Calculated properties

We ran r²SCAN+rVV10 on the reaction O-H* + O-Si(OEt)3* → (O)2Si(OEt)2* + EtOH (later ligand exchange; following O-H* + Si(OEt)4 → O-Si(OEt)3* + EtOH; the grafted Si is bonded to one O of the surface) on OH-terminated α-Al2O3(0001) with a bridging-OH coverage of 15.3 per nm² (1.37 nm² cell) (remark: this method missed its lab check on barriers) and found that its activation barrier is 1.22 eV and its reverse barrier height with respect to the products in their adsorbed state is 0.85 eV.
When polar o-Hf0.5Zr0.5O2 with 6.25% of the cations replaced by Ga and 1.56% of the O sites left vacant as compensation ((001) film at -2% biaxial strain, one quasi-random Hf15Zr15Ga2O63 cell) is calculated with r²SCAN+rVV10, the effective CN of Ga is 5.3, the average bond length l_av of Ga is 1.968 angstrom, the effective CN of Hf is 6.7, the average bond length l_av of Hf is 2.115 angstrom, the effective CN of Zr is 6.6 and the average bond length l_av of Zr is 2.123 angstrom.
When an As-on-Mg substitution in normal spinel MgAl2O4 is calculated with DFT-HSE06, the nearest-neighbour As–O distance, charge state +3 is 1.70 angstrom, the displacement of As from the lattice site in charge state +3 is 0.00 angstrom, the nearest-neighbour As–O distance, charge state +1 is 1.97 angstrom, the displacement of As from the lattice site in charge state +1 is 0.00 angstrom, the nearest-neighbour As–O distance, charge state 0 is 1.97 angstrom and the displacement of As from the lattice site in charge state 0 is 0.49 angstrom.
When the reaction Hf(NMe2)4 → Hf(NMe2)3* + NMe2* (Hf(NMe2)4 = tetrakis(dimethylamido)hafnium) on bare C54-TiSi2(001) (1.57 nm² cell, gas at 10 Pa) is calculated with transition-state theory on optB88-vdW//r²SCAN+rVV10 (remark: r2SCAN+rVV10 missed its lab check on sticking probabilities; the slab has a lower form), the Arrhenius activation energy for reaction from the adsorbed state (250 °C) is 0.64 eV, the log10(k/s⁻¹) from the adsorbed state at 250 °C is 6.6, the log k_b (base 10, backward reaction, s⁻¹) at 250 °C is 4.6 and the log10 of forward reaction events per site per second at 250 °C, disregarding the reverse reaction is 4.1.
We ran scalar-relativistic ωB97M-V on an isolated pair of neutral K and Zr atoms (lowest electronic state found, relative to the separate atoms) (remark: not checked against measurements) and found that its interaction energy at a separation of 1.2 Å is 61.82 eV, its interaction energy at a separation of 1.3 Å is 42.65 eV, its interaction energy at a separation of 1.4 Å is 29.74 eV, its interaction energy at a separation of 1.5 Å is 20.63 eV, its interaction energy at a separation of 1.6 Å is 14.25 eV and its interaction energy at a separation of 1.8 Å is 6.703 eV.
We ran r²SCAN ΔSCF on r²SCAN+rVV10 geometries on an F atom (bonded to Cl; accepting an H bond from N; one of 3 alike) of intact adsorbed ClF3 on β-Si3N4(0001) surface with 6.0 NH2 and 6.0 NH groups per nm² (coverage 0.67 per nm²) (remark: its lab check passed, but had no case like this; at best metastable, as a reacted form is lower; less sure, as electrons probably drifted into a level that the hole pulls down) and found that its F 1s binding energy (referenced to the vacuum level of the adsorbate-free surface, calibrated to one measured line) is 688.01 eV.
We ran LAK on r²SCAN geometries on an O atom (bonded to 2 In and 1 Zn at 1.89 to 2.05 Å) (the higher in coupling of 2 such) in amorphous mixed oxide of indium, gallium and zinc in the atomic proportions 4:2:3 (defect-free, quenched sample 3) (remark: such values missed their lab check; a learned potential made the glass) and found that its ¹⁷O QCC (C_Q) is 5.13 MHz.
We ran B2GP-PLYP-D3(BJ)//ωB97X-D3(BJ) on gaseous Co(CO)2(NO)(N2) (name: dicarbonyl(dinitrogen)(nitrosyl)cobalt) (remark: not checked against measurements) and found that its IP_ad is 7.42 eV, its vertical electron affinity (VEA) is 0.06 eV, its adiabatic electron affinity (AEA) with the anion as a loose complex of fragments is 1.05 eV and its anion vertical detachment energy (anion consists of loosely bound fragments) is 1.87 eV.
When the reaction SiH2(g) + H* → SiH3* (insertion in a surface bond) at a surface Si atom on hydrogen-covered silicon (001)-2×1 surface with a single subsurface carbon atom immediately under the reacting site (2.36 nm² cell) is calculated with r²SCAN+rVV10, the r(Si-Si), bond formed, in the product geometry is 2.35 angstrom and the d(Si-H) of the new bond, product is 1.49 angstrom.
When SiH3SiHSiH3/NiSi2(111) (Si-terminated) is calculated with rev-vdW-DF2, the nearest-neighbour distance from adsorbate Si to surface Si is 2.35 angstrom, the max. Si-H bond length (adsorbate) is 1.51 angstrom and the Si–Si bond length in the adsorbate is 2.35 angstrom.
We ran r²SCAN-D4//PBE0-D3(BJ) on the gas-phase reaction Si(vinyl)(OMe)3 → SiH(OMe)3 + C2H2 (remark: not checked against measurements) and found that its enthalpy of reaction at 298 K is 199.2 kJ/mol.
We ran transition-state theory on r²SCAN+rVV10 on Hf(NO3)4 adsorbed on a full inhibitor layer of acetic acid (bound by AcOH → C2H3O2* + ½ H2; 7.4 per nm²), less one molecule per cell, on clean (110) surface of tungsten (1.48 nm² cell, gas at 10 Pa) (remark: not checked against measurements; the adsorbed precursor is ionized, so this holds only at about one per cell; with estimated vibrations) and found that its log10 θ_eq of the intact molecule at 250 °C, neglecting reactions is -4.4.